Calculated properties

[HSE06] silicon, substitutional Er dopant (remark: not converged with the cell's size; a charge may not be stable; not checked against measurements): photoluminescence linewidth at room temperature for recombination of a conduction-band electron with the defect in charge state 0 = 0.28 eV
[RPBE-D3//r2SCAN+rVV10] pyridine adsorbed on bare Cu2O(111), molecular adsorption, coverage 0.81 nm⁻²: electronic adsorption energy ΔE_ads, exothermic negative = -1.78 eV
[HSE06 + Boltzmann transport with a constant mean free path] NiZr3O [Cmcm], r²SCAN geometry, a < c < b setting (remark: the same calculation in r2SCAN missed its lab check; a component's sign depends on the scattering that is assumed): low-field Hall coefficient R0 for H ∥ a at T = 295 K = -2.04 ×10⁻¹⁰ m³/C, 295 K ordinary Hall coeff. (low field, B along b, − for electrons, + for holes) = -2.54 ×10⁻¹⁰ m³/C, normal Hall coefficient at 295 K in a weak magnetic field parallel to c (negative for n-type conduction) = 1.66 ×10⁻¹⁰ m³/C, ordinary Hall coefficient R0 in the weak-field limit at 295 K, averaged over directions (negative for electron-like carriers) = -0.974 ×10⁻¹⁰ m³/C
[rev-vdW-DF2] the reaction TiCl3* → TiCl2* + Cl* on Si-terminated TiSi(210) (axes b < c < a) (remark: this method puts whole depositions too far uphill): ΔE_rxn (species adsorbed separately) = 0.43 eV
[PBEsol] SrTiO3-based perovskite alloy with 1 La on the Sr sublattice and 1 Al on the Ti sublattice per 4 formula units, lowest-energy configuration found, (001) film under 0% biaxial strain, space group P1, pseudocubic axes with a ≤ b (remark: the same calculation in PBEsol on the r2SCAN+rVV10 structure missed its lab check; for one orientation of the dopants): electronic contribution to the permittivity along a = 5.63, high-frequency dielectric constant along b = 5.73, high-frequency relative permittivity parallel to the c axis = 5.71
[transition-state theory on r2SCAN-D4//PBE0-D3(BJ)] the gas-phase reaction Ta(NtBu)(NEtMe)3 + SiH4 → Ta(NtBu)H(NEtMe)2 + SiH3(NEtMe) (remark: not checked against measurements; the saddle lies below the separated products): lg(k′/s⁻¹) at 200 °C and 100 Pa coreactant partial pressure, pseudo-first-order = -3.7, lg(k′/s⁻¹) at 300 °C and 100 Pa coreactant partial pressure, pseudo-first-order = -2.8, lg(k′/s⁻¹) at 400 °C and 100 Pa coreactant partial pressure, pseudo-first-order = -2.2
[PBE0-D3(BJ)//ωB97X-D3(BJ)] the gas-phase ligand exchange Pt(acac)2 + SiH2Cl2 → Pt(acac)Cl + SiH2ClOC(CH3)(CHC(CH3)(O)), acac: acetylacetonate (remark: not checked against measurements): enthalpy change at 298 K from the separated reactants to the singlet activated complex of step 1 of 2 = 110.8 kJ mol⁻¹
[scalar-relativistic r2SCAN] magnesium–cadmium neutral-atom pair in isolation, unrestricted formalism, lowest electronic state obtained: expectation value of the S² operator with the atoms 1.1 Å apart = 2.05, expectation value of the S² operator with the atoms 1.2 Å apart = 2.01, expectation value of the S² operator with the atoms 1.3 Å apart = 2.01, expectation value of the S² operator with the atoms 1.4 Å apart = 2.01, expectation value of the S² operator with the atoms 1.5 Å apart = 2.01, expectation value of the S² operator with the atoms 1.6 Å apart = 2.01
[RPBE//rev-vdW-DF2] the reaction AlH2(Me-amd)* → AlH(Me-amd)* + H* on Cu(111), Me-amd: N,N'-dimethylacetamidinate (remark: no saddle, as the path falls straight to the products; a reactant or product has no intact minimum): apparent activation energy along the proposed path, relative to the reactant in the gas phase = -0.49 eV
[r2SCAN+rVV10] a free-standing (110) film of 8 cation layers cut from polar orthorhombic (Pca21) HfO2, polar axis c, at -1.5% biaxial strain, bare (remark: not checked against measurements): average bond length in cation layer 1 from the surface (averaged over both surfaces) = 2.054 angstrom, average bond length in cation layer 2 from the surface (averaged over both surfaces) = 2.114 angstrom, average bond length in cation layer 3 from the surface (averaged over both surfaces) = 2.115 angstrom, average bond length in cation layer 4 from the surface (averaged over both surfaces) = 2.119 angstrom
[ωB97M-V/SMD//B3LYP-D4] fifth intermediate in the aqueous cleavage of the Si-N bond of Si(NH2)3-N(SiH3)2 (a cluster model of silicon nitride) by HF with H3O⁺, 3 further explicit waters, etchant at 1 mol/L, its parts already together, associative path; at this point: adduct: Wiberg bond order between the central Si and the leaving N = 0.43, partial charge on the central Si from IAO population analysis = 1.76 e, IAO partial charge of the leaving nitrogen atom = -1.08 e
[transition-state theory on ωB97M-V//r2SCAN+rVV10] amorphous SiO2 with 4.1 OH/nm², reaction O-H* + Si(nPr)Cl3 → O-SiCl3* + C3H8 (first ligand exchange), surface supercell of 1.45 nm² (remark: r2SCAN+rVV10 missed its lab check on barriers; one patch of a glass that a learned potential made): log10 of the reaction rate per free site in s⁻¹ from the gas at 1 Torr and 100 °C = -19.4, log10 of the reaction rate per free site in s⁻¹ from the gas at 1 Torr and 200 °C = -15.5, log10 of the reaction rate per free site in s⁻¹ from the gas at 1 Torr and 300 °C = -12.9, log10 of the reaction rate per free site in s⁻¹ from the gas at 1 Torr and 400 °C = -11.1, log10 k_ads→TS (k in s⁻¹) at 100 °C = -17.2, log10 k_ads→TS (k in s⁻¹) at 200 °C = -11.0
[LC-ωPBE-D3(BJ)/SMD//B3LYP-D4 with no outer waters and a literature proton hydration energy] aqueous deprotonation reaction [Pt(OH)3(H2O)3]⁺ → [Pt(OH)4(H2O)2] + H⁺ (remark: the same calculation in ωB97M-V/SMD missed its lab check; the method's mean absolute error on like measurements is 4.1 log units): pKa (25 °C) = 2.9
[ωB97M-V/SMD//B3LYP-D4] first intermediate in silicon nitride etching by aqueous HF, modeled as Si-N cleavage in the Si(NH2)2F-NHSiH3 cluster, 4 further explicit waters, etchant at 1 mol/L, associative path; at this point: adduct: Wiberg bond order between the central Si and the leaving N = 0.77, partial charge on the central Si from IAO population analysis = 1.86 e, IAO partial charge of the leaving nitrogen atom = -1.19 e
[harmonic transition-state theory on optB88-vdW//rev-vdW-DF2] cleavage of a bond to H in SiH2OCH(CH2N(CH3)2)(CH3)* forming SiHOCH(CH2N(CH3)2)(CH3)* and H* on δ-Ni2Si(100) with Ni termination (lattice constants b < a < c) (remark: the same calculation in rev-vdW-DF2 missed its lab check on barriers): log10 kf(200 °C) in s⁻¹ = 9.1, log10 kf(300 °C) in s⁻¹ = 9.8, log10 kf(400 °C) in s⁻¹ = 10.3, base-10 logarithm of the per-site reverse rate constant in s⁻¹ at 300 °C and unit coverages = 11.9
[optB88-vdW//rev-vdW-DF2] conversion of adsorbed Ti(NH)I to adsorbed Ti(HI)N on the N/Ti-terminated TiN(100) surface (remark: the same calculation in rev-vdW-DF2 missed its lab check): reaction barrier measured from the adsorbed reactant = 3.06 eV
[r2SCAN+rVV10] clean InP(001)-2×4 with mixed dimers, reaction AsH2C(CH3)3(g) → AsHC(CH3)3* + H* (dissociative adsorption; AsHC(CH3)3 goes to the In atom and H to the P atom) at the two atoms of one dimer (bare In and bare P), 2.77 nm² cell: d_As-In (new bond, final state) = 2.62 angstrom, d_H-P (new bond, final state) = 1.42 angstrom
[r2SCAN + T-matrix and Boltzmann transport] gallium arsenide, Ga-site Fe, neutral defect with 5 unpaired electrons, concentration 1 × 10²⁰ cm⁻³ (remark: this method missed its lab check; leaves out scattering by the defect's spin or reorientation; the change in the bonds probably reaches beyond the atoms calculated): reduction in lattice thermal conductivity at room temperature = 15 %, increase in thermal resistivity at room temperature = 4.3 m K/kW
[rev-vdW-DF2] the reaction CCHCHCHCC* → CCCHCHCC* + H* on Mo(321) (remark: this method missed its lab check): reaction barrier measured from the adsorbed reactant = 0.95 eV
[PBE0-D3(BJ)/SMD//B3LYP-D4 with 12 explicit outer waters] aqueous half-reaction [Fe(OH)4]⁻ + H⁺ + e⁻ ⇌ [Fe(OH)3(H2O)]⁻ (remark: the method's mean absolute error on like measurements is 0.19 V): standard redox potential (vs. SHE) = 0.27 V
[r2SCAN] Ga dangling bond back-bonded to three N atoms near the interface of SiO2 on the polar faces of Al0.25Ga0.75N, 0.6 Å into the Al0.25Ga0.75N from interface 1, the metal face, (0001), of Al0.25Ga0.75N against SiO2, total charge +1, reaction: Ga-H + H on an anion → bare Ga + H2 (remark: one path at one site in one model; the reactants have a lower arrangement; not checked against measurements): energy of the reaction's starting state measured from an isolated uncharged dangling bond, H2 in vacuum and a hole at the Al0.25Ga0.75N valence-band top = -2.36 eV
[ωB97M-V/SMD//B3LYP-D4] reaction in water in which HO2⁻ oxidizes the Ge-H bond of Ge(SiH3)(OH)2-H (a molecular model of SiGe), one-step oxidation, [etchant] = 1 M, 3 extra explicit H2O (remark: this method missed its lab check): Gibbs energy change ΔG for forming the prereaction complex from the separated reactants at 25 °C = 14.2 kJ mol⁻¹, relative Gibbs energy of the post-reaction complex (25 °C, separated reactants as zero) = -369.9 kJ mol⁻¹
[r2SCAN + T-matrix and Boltzmann transport] c-boron nitride, N-site Si, -1 charge state, 1 × 10²⁰ defects per cm³, excluding phonon scattering by free carriers (remark: this method missed its lab check on dopants that give free carriers; the defect's scattering is probably a little low): κL (300 K, defect IFC perturbation only) = 577 W/m·K
[rev-vdW-DF2 on r2SCAN+rVV10 geometries] amorphous silicon nitride with 20 at.% incorporated H (SiN:H, simulated as Si44N62H26), reaction Si-N + H2O → Si-OH + H-N of one molecule with one Si-N bond, one 1.74 Å bond, chosen for its low-lying saddle point, between the attacked Si (bonded to 4 N) and the leaving N (bonded to 1 H and 2 Si, at 115° and 124° to the bond) (remark: the same calculation in r2SCAN+rVV10 missed its lab check on reaction energies; the glass is a bond-switching model; the attacked bond doesn't fully break): ΔEr with respect to the isolated gas molecule and the empty glass host (exothermic if < 0) = -0.66 eV
[ωB97M-V/SMD//B3LYP-D4] the aqueous cleavage of the Si-N bond of Si(OSiH3)(NH2)2-NHSiH3 (a cluster model of silicon oxynitride) by H3PO4, 3 further explicit waters, etchant at 1 mol/L, associative path (remark: this method missed its lab check): ΔG(INT3, adduct) vs. separated reactants at 25 °C = -40.9 kJ mol⁻¹, ΔG‡ of TS4 (H transfer) measured from the separated reactants at 25 °C = -8.3 kJ mol⁻¹, ΔG of adduct intermediate IM4 with respect to the separate reactants at 25 °C = -56.0 kJ mol⁻¹, ΔG(TS5, Si-N breaking) at 25 °C relative to separated reactants = -23.3 kJ mol⁻¹, relative Gibbs energy of the post-reaction complex (25 °C, separated reactants as zero) = -31.9 kJ mol⁻¹
[PBE0-D3(BJ)//ωB97X-D3(BJ)] dissociative attachment (e + AsI → As + I⁻, gas phase) (remark: not checked against measurements): thermochemical threshold at 0 K = -0.75 eV
[r2SCAN] bulk InP (F-43m) in which 3.7% of the phosphorus sites are occupied by silicon (impurity density 7.3×10²⁰ cm⁻³), periodically arranged neutral impurities, cell dimensions from r2SCAN+rVV10 for the undoped crystal, no spin-orbit interaction (remark: not checked against measurements): depth of the Fermi level below the VBM = 0.191 eV, EC − EF = 1.157 eV
[optB88-vdW//rev-vdW-DF2] the reaction Zn(C2H5)2Cl* → Zn(C2H5)2* + Cl* on Ru(0001) (remark: the same calculation in rev-vdW-DF2 missed its lab check; a reactant or product has no intact minimum; further bonds break past the saddle): reaction barrier measured from the adsorbed reactant = 0.11 eV
[collision-limit rate theory on PBE0-D3(BJ)//ωB97X-D3(BJ)] gas-phase protolysis CuCl + (CH3)3CNH2 → Cu((CH3)3CNH) + HCl (remark: the same calculation in ωB97M-V missed its lab check on rates; no saddle was found, and the real rate may be far lower; the pair may be trapped as a complex): log10 k∞ at 100 °C (upper limit, k∞ in cm³ molecule⁻¹ s⁻¹) = -28.6, log10 k∞ at 200 °C (upper limit, k∞ in cm³ molecule⁻¹ s⁻¹) = -24.5, log10 k∞ at 300 °C (upper limit, k∞ in cm³ molecule⁻¹ s⁻¹) = -21.9, log10 k∞ at 400 °C (upper limit, k∞ in cm³ molecule⁻¹ s⁻¹) = -20.0
[r2SCAN ΔSCF on r2SCAN+rVV10 geometries] bare NiSi(010), in the setting Pnma, whose b is the shortest axis, surface Si atom (bonded to 4 Ni and Si, and to Cl of the adsorbate; level with the adsorbate-free surface's top heavy atom) beside intact adsorbed BCl3, coverage 0.89 per nm² (remark: its lab check passed, but had no case like this; the thin slab distorts; the surface is metastable, as it has a lower form; at best metastable, as a reacted form is lower): silicon 2p3/2 electron binding energy below the Fermi level after calibration against a single experimental peak = 99.88 eV, Si 2p3/2 core-level shift with respect to the substrate line = 0.31 eV, initial-state term of ΔEB(Si 2p3/2) relative to the substrate line = 0.29 eV, final-state contribution to the Si 2p3/2 core-level shift relative to the substrate peak = 0.02 eV
[DD-PBE0] O vacancy in low-density a-InGaZnO4 (density 4.75 g/cm³) (remark: a learned potential made the glass; not checked against measurements): std. dev. of the charge-state transition level ε(+2/0) over sites = 0.46 eV, spread (1σ) of the +2/0 defect transition level over sites, once any downhill hop has occurred in each charge state = 0.32 eV, standard deviation across sites of the ε(+2/0) level, with the +2 and 0 states at the same site = 0.40 eV
[HSE06 on r2SCAN geometries] amorphous phase of In-Ga-Zn-O with 1:4:1 cation stoichiometry, O atom (bonded to 1 In, 2 Ga and 1 Zn; to 1 In and 2 Ga without the defect; 3.51 Å from the defect) at interstitial H (charge -1; as a hydroxyl; nearest metals Ga at 2.4 Å, Ga at 2.5 Å, In at 2.6 Å, Ga at 2.7 Å and In at 2.9 Å) (remark: such values missed their lab check; a learned potential made the glass; metals trap two of the electrons, and in HSE06 such forms are almost never as stable as charge +1; includes a lasting rearrangement of the glass): ¹⁷O quadrupole coupling constant (C_Q) = 3.64 MHz